Computed values

r2SCAN run on trigonal tellurium (0001), 6.0 Å film finished: VBM depth below vacuum = 5.85 eV; vs experiment: Te (P3121): ionisation energy = 4.9 eV (sum of gap and electron affinity)
PBEsol run on ThGaSi (100) (I-4m2), 4.2 Å film finished: vacuum work function = 3.74 eV
LDA run on rock salt tantalum carbide (110), 9.4 Å film finished: vacuum work function = 4.05 eV; vs experiment: TaC (Fm-3m): work function = 3.93 eV (298 K)
LDA run on NiAs-type chromium monotelluride (10-10), 10.5 Å film (remark: doubtful: it includes the strain energy of another functional's geometry) finished: surface energy σ = 0.71 J/m2